free-standing (-111) slab of monoclinic (P21/c) ZrO2 with 6 cation layers, 2×1 supercell, non-passivated, 2 Y_Zr and 1 V_O in each 89 Å² cell, dopants placed in the outermost cation layer
functional: one-shot HSE06 on r2SCAN+rVV10 orbitals and geometries
remark: not checked against measurements
solution energy (taking up bixbyite Y2O3 and giving off monoclinic ZrO2): -0.378 eV per Y